{"formula": "Y₂In₃PuTe₆", "sg": "#12", "xc": "r²SCAN+rVV10", "distance between the nearest yttrium and tellurium atoms [Å]": 3.09, "distance between the nearest plutonium and tellurium atoms [Å]": 3.14, "distance between the nearest indium and tellurium atoms [Å]": 3.34}
{"formula": "Na₂HoYS₄", "sg": "#10", "xc": "r²SCAN", "distance between the nearest holmium and sulfur atoms [Å]": 2.73, "distance between the nearest yttrium and sulfur atoms [Å]": 2.74, "distance between the nearest sodium and sulfur atoms [Å]": 2.91}
{"formula": "Ti₃InC", "sg": "#63", "xc": "r²SCAN", "distance between the nearest titanium and carbon atoms [Å]": 2.10, "distance between the nearest titanium and indium atoms [Å]": 2.85}
{"formula": "Pm₆ReO₁₂", "sg": "#148", "xc": "r²SCAN", "distance between the nearest rhenium and oxygen atoms [Å]": 1.94, "distance between the nearest promethium and oxygen atoms [Å]": 2.28}
{"formula": "Mg₂Au₄Ga", "sg": "#12", "xc": "r²SCAN", "distance between the nearest gold and gallium atoms [Å]": 2.59, "distance between the nearest magnesium and gold atoms [Å]": 2.67}
{"formula": "ScAl₂B₆", "sg": "#191", "xc": "r²SCAN", "distance between nearest boron atoms [Å]": 1.73, "distance between the nearest aluminum and boron atoms [Å]": 2.42, "distance between the nearest scandium and boron atoms [Å]": 2.44}
{"formula": "VAu₂Zn", "sg": "#123", "xc": "r²SCAN", "distance between the nearest gold and zinc atoms [Å]": 2.73, "distance between the nearest vanadium and gold atoms [Å]": 2.81}
{"formula": "AgCO₂N₃", "sg": "#57", "xc": "r²SCAN", "distance between the nearest carbon and nitrogen atoms [Å]": 1.16, "distance between the nearest oxygen and nitrogen atoms [Å]": 1.23, "distance between the nearest silver and nitrogen atoms [Å]": 2.13}
{"formula": "Zr₂Ta₂Ru", "sg": "#139", "xc": "r²SCAN", "distance between nearest tantalum atoms [Å]": 2.78, "distance between the nearest zirconium and ruthenium atoms [Å]": 2.85}
{"formula": "MnAu₆Sn", "sg": "#123", "xc": "r²SCAN", "distance between nearest gold atoms [Å]": 2.87, "distance between the nearest manganese and gold atoms [Å]": 2.87, "distance between the nearest gold and tin atoms [Å]": 2.92}
{"formula": "BaIr₄Bi₁₂", "sg": "#204", "xc": "r²SCAN+rVV10", "distance between the nearest iridium and bismuth atoms [Å]": 2.74, "distance between the nearest barium and bismuth atoms [Å]": 3.66}
{"formula": "Y2Rh5InAl2", "sg": "P4/mbm", "xc": "r²SCAN", "distance between the nearest rhodium and aluminum atoms [Å]": 2.44, "distance between the nearest rhodium and indium atoms [Å]": 2.80, "distance between the nearest yttrium and aluminum atoms [Å]": 2.84}
{"formula": "Ba4Ru3NbO12", "sg": "R-3m", "xc": "r²SCAN", "distance between the nearest niobium and oxygen atoms [Å]": 1.99, "distance between the nearest ruthenium and oxygen atoms [Å]": 2.00, "distance between the nearest barium and oxygen atoms [Å]": 2.78}
{"formula": "Pt₁₂ZnSb₃", "sg": "#123", "xc": "r²SCAN", "distance between the nearest platinum and antimony atoms [Å]": 2.75, "distance between nearest platinum atoms [Å]": 2.77, "distance between the nearest platinum and zinc atoms [Å]": 2.77}
{"formula": "Ag9Ga2Sn", "sg": "P4/mmm", "xc": "r²SCAN", "distance between the nearest silver and gallium atoms [Å]": 2.87, "distance between nearest silver atoms [Å]": 2.88, "distance between the nearest silver and tin atoms [Å]": 2.91}
{"formula": "ZrSnF₆", "sg": "#67", "xc": "r²SCAN+rVV10", "distance between the nearest zirconium and fluorine atoms [Å]": 2.05, "distance between the nearest tin and fluorine atoms [Å]": 2.26}
{"formula": "V6O7F5", "sg": "P1", "xc": "r²SCAN+U", "distance between the nearest vanadium and oxygen atoms [Å]": 1.77, "distance between the nearest vanadium and fluorine atoms [Å]": 2.01}
{"formula": "Sc₃FeGa₃Ge₂", "sg": "#189", "xc": "r²SCAN", "distance between the nearest iron and gallium atoms [Å]": 2.52, "distance between the nearest gallium and germanium atoms [Å]": 2.62, "distance between the nearest scandium and iron atoms [Å]": 2.69}
{"formula": "KTl₂InBr₆", "sg": "#148", "xc": "r²SCAN+rVV10", "distance between the nearest indium and bromine atoms [Å]": 2.68, "distance between the nearest potassium and bromine atoms [Å]": 3.18, "distance between the nearest thallium and bromine atoms [Å]": 3.34}
{"formula": "Cs₅As₂Br₂", "sg": "#64", "xc": "r²SCAN+rVV10", "distance between nearest arsenic atoms [Å]": 2.40, "distance between the nearest cesium and bromine atoms [Å]": 3.56, "distance between the nearest cesium and arsenic atoms [Å]": 3.65}
{"formula": "Sr14Al8As3", "sg": "R-3", "xc": "r²SCAN", "distance between nearest aluminum atoms [Å]": 2.66, "distance between the nearest strontium and arsenic atoms [Å]": 3.21, "distance between the nearest strontium and aluminum atoms [Å]": 3.31}
{"formula": "Ag₂Pd₃O₈", "sg": "#12", "xc": "r²SCAN", "distance between the nearest palladium and oxygen atoms [Å]": 1.97, "distance between the nearest silver and oxygen atoms [Å]": 2.20}
{"formula": "La₁₂Rh₆In", "sg": "#204", "xc": "r²SCAN", "distance between the nearest lanthanum and rhodium atoms [Å]": 2.69, "distance between the nearest lanthanum and indium atoms [Å]": 3.75}
{"formula": "MgTi2Si4O12", "sg": "P1", "xc": "r²SCAN+U", "distance between the nearest silicon and oxygen atoms [Å]": 1.57, "distance between the nearest titanium and oxygen atoms [Å]": 1.87, "distance between the nearest magnesium and oxygen atoms [Å]": 2.07}